Formula & System & Method & Remark & Segregation energy to the first atomic layer from the fifth (negative values favor segregation) [eV] & E$_{seg}$ from atomic layer 5 to atomic layer 2 (negative if favourable) [eV] & seg. energy (5th → 3rd atomic plane, negative if the 3rd is preferred) [eV] & Layer-5-to-layer-4 segregation energy, negative if favored [eV] \\
\hline
clean GaN(11-20) & neutral As atom on N's site, 1.14 nm² cell & RPBE//r²SCAN+rVV10 & r2SCAN+rVV10 missed its lab check & -3.57 & -0.60 & -0.33 & -0.07 \\